## wet-chemical scission of the aluminum silicate model compound SiF3–OAl(OH)2(H2O) at its Si–O linkage by F⁻ in aqueous medium, explicit solvation by 3 further H2O, 1 mol dm⁻³ etchant, by an associative mechanism
ωB97M-V/SMD//B3LYP-D4 results
remark: this method missed its lab check; includes the metal's uptake of water; the metal may hold too few waters; forms with a further bridge, which can be much lower, were left out
ΔE_elec of the adduct intermediate Int3 vs. separated reactants: -118.6 kJ mol⁻¹
relative electronic energy of the H-transfer transition state TS4 (separated reactants as zero): -108.8 kJ mol⁻¹
IM4 adduct electronic energy relative to the sum of the isolated reactant energies: -113.9 kJ mol⁻¹
electronic energy of the 5th TS (Si-O bond breaks) minus the sum of the electronic energies of the isolated reactants: -84.9 kJ mol⁻¹
electronic energy ΔE of the product complex referenced to the free reactants: -101.9 kJ mol⁻¹

## HF attack on a Zr(OH)3-OZr(OH)3 cluster representing ZrO2 with Zr–O bond rupture in aqueous medium, with 6 extra explicit water molecules and 1 M etchant, route where the new group first attaches to the metal
ωB97M-V/SMD//B3LYP-D4 results
remark: this method missed its lab check; includes the metal's uptake of water; the metal may hold too few waters; forms with a further bridge, which can be much lower, were left out
relative electronic energy of intermediate 3 (bond intact, new non-water group bound to the metal) vs. separated reactants: -192.5 kJ mol⁻¹
electronic energy ΔE of the product complex referenced to the free reactants: -202.5 kJ mol⁻¹

## the aqueous cleavage of the Si-N bond of SiF3-N(CH3)2 (a cluster model of SiCN) by OH⁻, 3 further explicit waters, etchant at 1 mol/L, associative path
ωB97M-V/SMD//B3LYP-D4 results
remark: this method missed its lab check
ΔE_elec of the adduct intermediate Int3 vs. separated reactants: -150.7 kJ mol⁻¹
electronic energy ΔE of the product complex referenced to the free reactants: -194.7 kJ mol⁻¹

## the aqueous cleavage of the Si-N bond of Si(NH2)F2-N(SiH3)2 (a cluster model of silicon nitride) by H2F3⁻, 3 further explicit waters, etchant at 1 mol/L, associative path
ωB97M-V/SMD//B3LYP-D4 results
remark: this method missed its lab check
ΔE_elec of the adduct intermediate Int3 vs. separated reactants: -159.3 kJ mol⁻¹
2-H-transfer TS4 electronic energy relative to the reactant asymptote: -133.5 kJ mol⁻¹
IM4 adduct electronic energy relative to the sum of the isolated reactant energies: -181.2 kJ mol⁻¹
electronic energy of the 5th TS (Si-N bond breaks) minus the sum of the electronic energies of the isolated reactants: -143.3 kJ mol⁻¹
electronic energy ΔE of the product complex referenced to the free reactants: -227.5 kJ mol⁻¹

## wet-etch hydrolysis of the Si-N bond in the nitride cluster model SiF3-N(SiH3)2 of silicon nitride by water with acetic acid help, explicit solvation by 3 further H2O, 1 mol dm⁻³ etchant, by an associative mechanism
ωB97M-V/SMD//B3LYP-D4 results
remark: this method missed its lab check
ΔE_elec of the adduct intermediate Int3 vs. separated reactants: -62.9 kJ mol⁻¹
electronic energy of the fourth transition state (Si–N bond breaking) with respect to the isolated reactants: -56.4 kJ mol⁻¹
electronic energy ΔE of the product complex referenced to the free reactants: -80.8 kJ mol⁻¹